Computed values

## Zn3PbS4 [Pm-3m]
SevenNet-l3i5 (machine-learned potential) results
remark: doubtful: the cell and its end members may not have kept one structure
mixing energy relative to PbS and ZnS in the Fm-3m structure: 146.6 meV per atom